Simulation summary

TiC in #139 by PBEsol → density of states within about 0.4 eV of the Fermi level 0.161 states/eV per atom, highest zone-centre vibration of the computed cell 599.3 cm⁻¹
Mg2SiSe4 in #227 by HSE12 → calculated band gap 1.2 eV
InZnAgHf in #99 by r2SCAN → energy of formation -0.1 eV per atom
L12 SnPt3 in #221 by r2SCAN+SOC → density of states within about 0.4 eV of the Fermi level 0.332 states/eV per atom
CaO4Br2 in #68 by PBEsol+D3(BJ) (remark: doubtful: it relaxed to a cell whose proportions differ from the given one's by over 8%; without LO-TO splitting) → top optical phonon 696 cm⁻¹
SnCu4Mg in #216, (001) in-plane biaxial strain of -1% by r2SCAN → volume 14 Å³ per atom
chalcopyrite MgSiAs2, P = 2 GPa by PBEsol (remark: without LO-TO splitting) → top optical phonon 403 cm⁻¹
ordered Hg0.5Zn0.5Te in #115 by MACE-MPA-0 (machine-learned potential) (remark: without LO-TO splitting) → top optical phonon 163 cm⁻¹
Pd5Ta in #12 by r2SCAN → density 13.05 g/cm³, mean distance to the nearest neighbour 2.726 Å, lattice constant a 8.883 Å, lattice constant b 3.845 Å, lattice constant c 5.605 Å, β of the conventional cell 108.6 °
Cu3Ba2S5 in #65, (001) in-plane biaxial strain of +3% by PBEsol → lowest optical phonon at the zone centre (negative if imaginary) 37.34 cm⁻¹
Al2ZnTi3 in #123 by HSE12s → density of states within about 0.4 eV of the Fermi level 0.640 states/eV per atom
WPd3 in I4/mmm, +1% uniaxial strain along [110] by r2SCAN → volume 15 Å³ per atom